First-principles data

Hf2TiN (space group Immm), (103) surface / r2SCAN / adsorption energy of whole H2O in r2SCAN -0.81 eV
Au2 Hf1 (001) (space group I4/mmm) / r2SCAN / adsorption energy of whole H2O in r2SCAN -0.25 eV
Ge7 Ir5 (211) (space group I4mm) / r2SCAN / adsorption energy of whole H2O in r2SCAN -0.45 eV
ordered Hf₀.₁₂₅Zr₀.₈₇₅ (010) (space group Immm) / r2SCAN / adsorption energy of whole H2O in r2SCAN -0.92 eV
P1 Pd8 Si2 (201) (space group C2/m) / r2SCAN / adsorption energy of whole H2O in r2SCAN -0.47 eV
Ta3Nb (space group Fm-3m), (110) surface / r2SCAN / adsorption energy of whole H2O in r2SCAN -0.71 eV
Cr3C (space group Pnma), (001) surface / r2SCAN / adsorption energy of whole H2O in r2SCAN -1.09 eV
Bi1 O1 Y2 (001) (space group P4/nmm) / r2SCAN / adsorption energy of whole H2O in r2SCAN -0.82 eV